| compound | case | functional | remark | isotropic part of the ¹⁷O hyperfine tensor [MHz] | ¹⁷O dipolar hyperfine coupling T (A∥ = a_iso + 2T) [MHz] | oxygen-17 quadrupole coupling constant (QCC) [MHz] | net spin within the atom's Voronoi cell [electrons] |
|---|---|---|---|---|---|---|---|
| monoclinic hafnium dioxide | defect pair of hafnium-site yttrium and an interstitial hydrogen atom, charge -1, spin 1/2, about C1 symmetry, nucleus: O with 4 Hf at 2.12 to 2.29 Å, 2.13 Å from the atom with the most spin | PBEsol on HSE06 geometries | this charge is never the stable one | -0.19 | -6.04 | -0.29 | 0.077 |